Task: estimate the DFT (PBEsol) result for NbReGe4 (C2/m).
Answer: lattice constant a 8.911 Å, lattice constant b 3.297 Å, lattice constant c 6.664 Å, density 10.41 g/cm³, mean distance to the nearest neighbour 2.695 Å and β of the conventional cell 111.9 °

Q: What does DFT (PBE) give for MgB2TiO6 (R-3)?
A: The theoretical widest gap near the Fermi level is 2.971 eV and the theoretical gap between filled and empty levels is 2.971 eV.